Simulation summary

Task: estimate the DFT-PBEsol result for the KVSe2 (001) surface (No. 15) (film thickness 10.4 Å).
Answer: vacuum work function 3.88 eV